Computed values

compound & symmetry & theory & real part of the refractive index for E ∥ a at 589 nm & n$_b$(589 nm) & refractive index along the c axis at 589 nm \\
\hline
Ag$_5$BiSe$_4$ & Immm, orthorhombic & r2SCAN shifted to the HSE06 gap + spin-orbit coupling & 3.93 & 3.89 & 3.41 \\
Sr$_2$ZnRuO$_5$ & Cmc2$_1$, orthorhombic & r2SCAN shifted to the HSE06 gap & 2.39 & 2.29 & 2.08 \\